Simulation summary

r2SCAN+U run on LaFeWO6 (Pc) finished: largest spin moment within a sphere = 4.00 μB, best other order less best altermagnet = -19 meV per magnetic atom
r2SCAN+U run on F6 Hg1 Ni1 Rb2 (Fm3̄m) finished: largest spin moment within a sphere = 1.73 μB
DFT-r2SCAN run on Cu2 Ra2 S5 U1 (C2/m) finished: largest spin moment within a sphere = 1.94 μB
r2SCAN+U run on B1 Mn3 O5 (Pbam) finished: largest spin moment within a sphere = 4.21 μB, best other order less best altermagnet = -32 meV per magnetic atom
DFT-r2SCAN run on Eu2 O8 S1 V1 (I4̄m2) finished: largest spin moment within a sphere = 6.40 μB
r2SCAN+U run on Fe2 O8 P2 Sr1 (P2₁/c) finished: largest spin moment within a sphere = 3.43 μB, mean spin splitting in the top 1 eV of filled states = 0.002 eV, mean spin splitting in the bottom 1 eV of empty states = 0.005 eV, best other order less best altermagnet = 0.3 meV per magnetic atom
DFT-r2SCAN run on Co3 K2 Se4 (Fmmm) finished: largest spin moment within a sphere = 1.03 μB
DFT-r2SCAN run on Fe1 S6 V3 (P6₃22) finished: largest spin moment within a sphere = 3.15 μB
DFT-r2SCAN run on Mg4 N4 V1 (P1̄) finished: largest spin moment within a sphere = 0.26 μB
DFT-r2SCAN run on Ce2 In1 Pt2 (P4/mbm) finished: largest spin moment within a sphere = 0.80 μB, best other order less best altermagnet = -7.6 meV per magnetic atom
DFT-r2SCAN run on Ca2 Ir1 O6 Ru1 (C2/m) finished: largest spin moment within a sphere = 1.04 μB
DFT-r2SCAN run on MnZr5N6 (C2/m) finished: largest spin moment within a sphere = 4.03 μB